Task: estimate the ωB97M-V//ωB97X-D3(BJ) result for the gas-phase ligand exchange Pt(CH3)2(cod) + AlCl3 → Pt(CH3)(cod)Cl + Al(CH3)Cl2 (cod: 1,5-cyclooctadiene).
Answer: Eckart tunneling factor at the highest transition state (100 °C) 1, Eckart tunneling factor at the highest transition state (200 °C) 1, Eckart tunneling factor at the highest transition state (300 °C) 1 and Eckart tunneling factor at the highest transition state (400 °C) 1